Calculated properties

Task: estimate the r²SCAN+rVV10 result for BaPd2S4 [P21/m].
Answer: compression modulus 56 GPa

Task: estimate the r²SCANh result for Ba2O3Zn [C2/c].
Answer: calculated min. direct gap 4.29 eV, ρ_calc 6.19 g/cm³ and E_compound − E_competing phases -27 meV atom⁻¹